DFT results

a-SiO2 (4.1 OH/nm²), reaction O-H* + SiH(NMe2)3 → O-SiH(NMe2)2* + HNMe2 (SiH(NMe2)3 = tris(dimethylamino)silane) at a full inhibitor layer of (dimethylamino)trimethylsilane (bound by SiMe3(NMe2) + H* → SiC3H9* + C2H7N; 2.8 per nm²), less one molecule per cell,, 1.45 nm² periodic slab model; rev-vdW-DF2//r²SCAN+rVV10 (remark: not checked against measurements; a higher saddle may lie on the way; an unconfirmed saddle; one patch of a glass that a learned potential made; the slab has a lower form); transition-state energy (relative to the separated reactants) 0.27 eV; activation barrier (from the adsorbed state) 0.91 eV; shift of the transition-state energy by the inhibitor (inhibited less uninhibited surface, each at its best site) 0.83 eV